DFT results

We ran DFT-r2SCAN on CuPt2La (R-3m, no. 166) and found that its states at the Fermi level is 0.42 per eV per atom.
We ran r2SCAN+rVV10 on Ag3MgBa2Sb4 (P-4m2, no. 115) and found that its electrons per atom (filled shells, Sb 5p) is 4.3 and its band centre from the Fermi level (filled shells, Sb 5p) is -2.84 eV.